Simulation summary

optB88-vdW//rev-vdW-DF2 gives SiH₄* → SiH₃* + H* on Mo(110) precovered with 1.7 (CH₃)₃CN/nm² (in-plane cell area 1.75 nm²) (remark: the same calculation in rev-vdW-DF2 missed its lab check on clean surfaces' barriers; no saddle was found on the path; the clean surface's value is doubtful; the clean surface's cell may differ in width) a shift in the gas-referenced energy maximum of the proposed path relative to the clean surface of -0.14 eV.